DFT results

Within r²SCAN+rVV10, a surface O atom (bonded to Ir, and to C and Al of the adsorbate; 0.9 Å above the adsorbate-free surface's top heavy atom) beside reacted AlHMe2 (split into CH3Al (on Ir and O), H (on Ir) and CH3 (on O)) on (2×2) phase of fcc-site O on Ir(111) at 1/4 ML coverage (coverage 0.98 per nm²) (remark: other products may be lower) is found to have a length of the O–Ir bond of 2.15 angstrom, an O–C bond length to the adsorbate of 1.42 angstrom and an O–Al bond length to the adsorbate of 1.80 angstrom.